{"formula": "Cr1 F6 Mn1 Sb1", "sg": "C2/c", "xc": "r²SCAN+U and HSE06", "ion-clamped dielectric constant": 2.61, "ionic dielectric constant": 9.70, "refractive index (RI)": 1.62, "linear birefringence": 0.087, "normal-incidence reflectance below the band gap": 0.055, "electronic dipole polarizability [Å³ per formula unit]": 12.2}